Q: What does ωB97X-D3(BJ) give for the transition state of the gas-phase ligand exchange SiH3N(CH3)2 + Al(C2H5)3 → SiH2(CH2CH3)(N(CH3)2) + AlH(C2H5)2 (singlet-state reaction)?
A: The magnitude of the imaginary frequency is 141 cm-1, the Si-Al distance (additional bond between the two reactants) is 2.61 Å, the Si-Al Mayer bond order (additional bond between the two reactants) is 0.28 and the total Hirshfeld charge on the first reactant's atoms is -0.02 e.

Q: What does HSE06-D3(BJ)//r²SCAN+rVV10 give for the reaction Si-H* + Ge2H6 → Si-GeH3* + GeH4 on H/Si(100)-(2×1) at one H per dimer atom (1.18 nm² periodic slab model) (remark: r2SCAN+rVV10 missed its lab check on barriers)?
A: The activation barrier (from the adsorbed state) is 2.45 eV and the transition-state energy (relative to the separated reactants) is 1.90 eV.

Task: estimate the HSE06-D3(BJ)//r²SCAN+rVV10 result for the reaction Ru(PhEt)(Et-chd·H)* + H2 → RuH(PhEt)* + Et-chd·H2 on a-Al2O3 surface terminated by OH (7.2 nm⁻²), with Ru(PhEt)(Et-chd) anchored through Ru to the O of a surface O-H group whose H has moved to the Et-chd ligand (1.11 nm² periodic slab model) (remark: not checked against measurements; a higher saddle may lie on the way; a lower path may exist; its electronic state is in doubt; one patch of a glass that a learned potential made; the slab has a lower form).
Answer: activation barrier (from the adsorbed state) 1.52 eV and transition-state energy (relative to the separated reactants) 1.39 eV

Q: What does r²SCAN+rVV10 give for Fe-doped tetragonal (P42/nmc) HfO2 with Fe on 12.5% of cation sites and compensating vacancies on 3.12% of O sites (fully relaxed, single Hf28Fe4O62 SQS) (remark: the tetragonal cell is distorted, and is tetragonal only on average)?
A: The mean Bader charge of Fe is 1.84 e, the mean Bader charge of Hf is 2.73 e and the mean Bader charge of O is -1.35 e.

Q: What does DFT (r2SCAN) give for an Al–O defect pair (Al(Ga)–O(i)) in monoclinic InGaZnO4 (indium gallium zinc oxide) in P2/m (row-ordered Ga/Zn, charge state -2) (remark: such values missed their lab check, which had only other elements)?
A: The initial-state Ga 2p binding-energy shift from the perfect crystal (one atom 1.9 Å from the defect's centre) is -1.04 eV, the initial-state Zn 2p binding-energy shift from the perfect crystal (one atom 2.0 Å from the defect's centre) is -0.91 eV, the initial-state Zn 2p binding-energy shift from the perfect crystal (one atom 2.1 Å from the defect's centre) is -0.90 eV, the initial-state Zn 2p binding-energy shift from the perfect crystal (one atom 3.8 Å from the defect's centre) is -0.91 eV and the initial-state Zn 2p binding-energy shift from the perfect crystal (one atom 4.0 Å from the defect's centre) is -0.80 eV.

Task: estimate the transition-state theory on r²SCAN+rVV10 result for tricarbonyl(trimethylenemethane)ruthenium adsorbed on a full inhibitor layer of butanethiol (bound by BuSH → C4H9S* + ½ H2; 5.9 per nm²), less one molecule per cell, on bare Mo(110) slab (1.54 nm² supercell, gas pressure 10 Pa) (remark: not checked against measurements; with estimated vibrations).
Answer: log10 of the equilibrium fractional coverage by the intact molecule, ignoring reactions (250 °C) -11.2

Q: What does detailed balance with unit sticking on optB88-vdW//rev-vdW-DF2 give for Ru(10-15)-adsorbed BH2N(C(CH3)(NCH3))(CH3) (remark: the same calculation in rev-vdW-DF2 missed its lab check on binding energies)?
A: The log10 of the desorption rate constant in s⁻¹ (200 °C) is -16.6, the log10 of the desorption rate constant in s⁻¹ (300 °C) is -10.1 and the log10 of the desorption rate constant in s⁻¹ (400 °C) is -5.7.

Q: What does DFT (r2SCAN) give for Sr-doped tetragonal (P42/nmc) HfO2 with Sr on 6.25% of cation sites and compensating vacancies on 3.12% of O sites (in-plane lattice fixed to the polar phase's (111) plane at -2% biaxial strain, most stable orientation of this phase, one Hf30Sr2O62 special quasirandom structure) (remark: the same calculation in r2SCAN+rVV10 missed its lab check; the tetragonal cell is distorted, and is tetragonal only on average)?
A: The mean static permittivity (at fixed strain) is 27.2, the static permittivity normal to the film (at fixed strain, with its fourfold axis at about 55° to the film's normal) is 27.6, the lowest principal static permittivity (at fixed strain) is 24.8, the middle principal static permittivity (at fixed strain) is 28.2 and the highest principal static permittivity (at fixed strain) is 28.5.

Q: What does DFT-PBEsol give for polar orthorhombic (Pca21) Hf0.5Zr0.5O2 with Y on 6.25% of the cation sites and compensating vacancies on 1.56% of the O sites ((001) film at 0% biaxial strain, one quasi-random Hf15Zr15Y2O63 cell, single domain, axis 1 the long one and 3 along the polarization as counted from fluorite) (remark: not checked against measurements)?
A: The elastic constant C11 is 360 GPa, the elastic constant C22 is 372 GPa, the elastic constant C33 is 367 GPa, the elastic constant C23 is 126 GPa, the elastic constant C13 is 116 GPa and the elastic constant C12 is 146 GPa.

Task: estimate the r²SCAN+rVV10 result for one Hf atom on substrate-free monolayer 1H-WS2 with a W-centred vacancy including three of its first-shell S atoms (cut from the top face) (at the site where it settles coming from above, 77 atoms per repeat unit of the sheet).
Answer: highest filled level relative to the vacuum (on the atom's side) -5.82 eV and lowest empty level relative to the vacuum (on the atom's side) -5.56 eV

Task: estimate the DFT (r2SCAN) result for an O vacancy (charge +1; the missing O was bonded to 2 In and 1 Zn; nearest metals In at 2.0 Å, Zn at 2.1 Å, In at 2.2 Å, Ga at 3.5 Å and In at 3.5 Å) in amorphous mixed oxide of indium, gallium and zinc in the atomic proportions 4:2:3 (remark: not checked against measurements; a learned potential made the glass; it may ionize in a larger cell; this form is never the stable one in HSE06).
Answer: standard deviation of the whole ESR pattern from In, Ga and H hyperfine splittings 349.7 mT, standard deviation of the whole ESR pattern from In, Ga and H hyperfine splittings (without the nucleus that adds most) 113.6 mT and participation ratio of the spin (as a share of a cell of about 170 atoms) 0.064

Q: What does RPBE//rev-vdW-DF2 give for an overlayer of Cl atoms on HfSi(210) (Si termination, b < c < a) (periodic surface cell of 1.07 square nanometres) (remark: not checked against measurements; at best metastable in rev-vdW-DF2)?
A: The mean formation energy per adsorbate (11.2 per nm², against Cl2(g)) is -1.27 eV and the mean formation energy per adsorbate (12.2 per nm², against Cl2(g)) is -1.11 eV.